Calculated properties

We ran DFT-r2SCAN on PtSbSe (space group #31) and found that its first-neighbor distance r(Pt–Se) is 2.61 Å and its first-neighbor distance r(Pt–Sb) is 2.63 Å.

We ran r2SCAN+rVV10 on UHTeI (space group #160) and found that its first-neighbor distance r(U–H) is 2.30 Å, its first-neighbor distance r(U–Te) is 3.06 Å and its first-neighbor distance r(H–I) is 3.11 Å.

We ran DFT-r2SCAN on PaCoPN (space group #129) and found that its first-neighbor distance r(Co–P) is 2.21 Å and its first-neighbor distance r(Pa–N) is 2.27 Å.

We ran DFT-r2SCAN on Mn$_{2}$Pd$_{6}$Cu (space group #136) and found that its first-neighbor distance r(Pd–Cu) is 2.60 Å and its first-neighbor distance r(Mn–Pd) is 2.67 Å.

We ran r2SCAN+U on MgMnSnF$_{6}$ (space group #149) and found that its first-neighbor distance r(Mg–F) is 1.99 Å, its first-neighbor distance r(Mn–F) is 2.12 Å and its first-neighbor distance r(Sn–F) is 2.42 Å.

When Sr$_{2}$Zn(OH)$_{6}$ (space group #14) is calculated with DFT-r2SCAN, the first-neighbor distance r(O–H) is 0.97 Å, the first-neighbor distance r(Zn–O) is 2.03 Å and the first-neighbor distance r(Sr–O) is 2.51 Å.

When Rb$_{2}$Cd$_{2}$Po$_{2}$S (space group #12) is calculated with r2SCAN+rVV10, the first-neighbor distance r(Cd–S) is 2.49 Å, the first-neighbor distance r(Cd–Po) is 2.94 Å and the first-neighbor distance r(Rb–S) is 3.26 Å.

We ran r2SCAN+rVV10 on In$_{3}$Se$_{4}$ (space group #215) and found that its first-neighbor distance r(In–Se) is 2.65 Å.

We ran DFT-r2SCAN on Zr$_{2}$GaP (space group #63) and found that its first-neighbor distance r(Zr–P) is 2.52 Å and its d$_{NN}$(Ga–Ga) is 2.61 Å.

When Na$_{2}$SrMnBr$_{8}$ (space group #10) is calculated with r2SCAN+U+rVV10, the first-neighbor distance r(Mn–Br) is 2.46 Å, the first-neighbor distance r(Na–Br) is 2.89 Å and the first-neighbor distance r(Sr–Br) is 3.03 Å.

When CrSi (space group P4/nmm) is calculated with DFT-r2SCAN, the first-neighbor distance r(Cr–Si) is 2.42 Å.

When Ba$_{2}$Rh$_{4}$InSn$_{3}$ (space group #115) is calculated with DFT-r2SCAN, the first-neighbor distance r(Rh–Sn) is 2.66 Å, the first-neighbor distance r(Rh–In) is 2.71 Å and the first-neighbor distance r(Ba–Rh) is 3.53 Å.

We ran DFT-r2SCAN on Mg$_{3}$Ag$_{2}$Au$_{2}$ (space group #12) and found that its first-neighbor distance r(Mg–Au) is 2.78 Å and its d$_{NN}$(Ag–Ag) is 2.82 Å.

We ran DFT-r2SCAN on KAu(IO$_{3}$)$_{4}$ (space group #1) and found that its first-neighbor distance r(I–O) is 1.79 Å, its first-neighbor distance r(Au–O) is 1.98 Å and its first-neighbor distance r(K–O) is 2.75 Å.

We ran DFT-r2SCAN on Ni$_{2}$ZrSi (space group #194) and found that its first-neighbor distance r(Ni–Si) is 2.37 Å and its first-neighbor distance r(Ni–Zr) is 2.67 Å.

We ran DFT-r2SCAN on RbCoH$_{4}$ (space group #12) and found that its first-neighbor distance r(Co–H) is 1.47 Å and its first-neighbor distance r(Rb–H) is 2.70 Å.

We ran r2SCAN+rVV10 on Y$_{4}$CuAt$_{5}$ (space group #12) and found that its first-neighbor distance r(Y–Cu) is 2.66 Å and its first-neighbor distance r(Y–At) is 3.20 Å.

When Mg4AuIn2 (space group I4/mmm) is calculated with DFT-r2SCAN, the first-neighbor distance r(Mg–Au) is 2.75 Å and the first-neighbor distance r(Mg–In) is 3.13 Å.

We ran DFT-r2SCAN on Mg$_{2}$NiCr$_{3}$S$_{8}$ (space group #166) and found that its first-neighbor distance r(Ni–S) is 2.37 Å, its first-neighbor distance r(Cr–S) is 2.41 Å and its first-neighbor distance r(Mg–S) is 2.41 Å.

When C$_{6}$H$_{12}$Cl$_{2}$CuN$_{4}$O$_{4}$ (space group #14) is calculated with r2SCAN+rVV10, the first-neighbor distance r(N–H) is 1.02 Å, the first-neighbor distance r(C–H) is 1.09 Å, the first-neighbor distance r(C–O) is 1.26 Å, the first-neighbor distance r(Cu–O) is 1.94 Å and the first-neighbor distance r(H–Cl) is 2.23 Å.

When Rb$_{2}$PaPo$_{3}$ (space group #12) is calculated with r2SCAN+rVV10, the first-neighbor distance r(Pa–Po) is 3.20 Å and the first-neighbor distance r(Rb–Po) is 3.54 Å.

We ran r2SCAN+U on BaFe(SO4)2 (space group P-1) and found that its first-neighbor distance r(S–O) is 1.47 Å, its first-neighbor distance r(Fe–O) is 2.07 Å and its first-neighbor distance r(Ba–O) is 2.91 Å.

We ran DFT-r2SCAN on Sc$_{2}$RhAl$_{8}$ (space group #123) and found that its first-neighbor distance r(Rh–Al) is 2.49 Å, its d$_{NN}$(Al–Al) is 2.75 Å and its first-neighbor distance r(Sc–Al) is 2.89 Å.

When Cs$_{4}$HgSb$_{2}$ (space group #166) is calculated with r2SCAN+rVV10, the first-neighbor distance r(Hg–Sb) is 2.66 Å, the first-neighbor distance r(Cs–Sb) is 3.78 Å and the first-neighbor distance r(Cs–Hg) is 3.94 Å.

When LiV$_{3}$Co$_{4}$Sb$_{4}$ (space group #121) is calculated with DFT-r2SCAN, the first-neighbor distance r(V–Co) is 2.42 Å, the first-neighbor distance r(Co–Sb) is 2.43 Å and the first-neighbor distance r(Li–Co) is 2.65 Å.

We ran r2SCAN+rVV10 on CaAg$_{6}$Cl$_{8}$ (space group #147) and found that its first-neighbor distance r(Ag–Cl) is 2.49 Å and its first-neighbor distance r(Ca–Cl) is 2.74 Å.

We ran r2SCAN+rVV10 on LaIn$_{2}$PuTe$_{4}$ (space group #10) and found that its first-neighbor distance r(Pu–Te) is 3.16 Å, its first-neighbor distance r(La–Te) is 3.21 Å and its first-neighbor distance r(In–Te) is 3.37 Å.

We ran DFT-r2SCAN on Ni$_{3}$PdZn$_{4}$ (space group #166) and found that its first-neighbor distance r(Ni–Zn) is 2.44 Å and its first-neighbor distance r(Pd–Zn) is 2.54 Å.

When RuRh$_{4}$Pd (space group #123) is calculated with DFT-r2SCAN, the first-neighbor distance r(Ru–Rh) is 2.67 Å, the d$_{NN}$(Pd–Pd) is 2.69 Å and the d$_{NN}$(Rh–Rh) is 2.69 Å.

We ran DFT-r2SCAN on Cu$_{6}$GaSi (space group #187) and found that its first-neighbor distance r(Cu–Si) is 2.54 Å, its d$_{NN}$(Cu–Cu) is 2.55 Å and its first-neighbor distance r(Cu–Ga) is 2.55 Å.

We ran r2SCAN+rVV10 on Na$_{2}$AgHgCl$_{5}$ (space group #36) and found that its first-neighbor distance r(Hg–Cl) is 2.48 Å, its first-neighbor distance r(Ag–Cl) is 2.51 Å and its first-neighbor distance r(Na–Cl) is 2.78 Å.

We ran DFT-r2SCAN on La2Ni2Cu3 (space group C2/m) and found that its d$_{NN}$(Ni–Ni) is 2.33 Å, its first-neighbor distance r(Ni–Cu) is 2.35 Å, its d$_{NN}$(Cu–Cu) is 2.45 Å and its first-neighbor distance r(La–Ni) is 2.91 Å.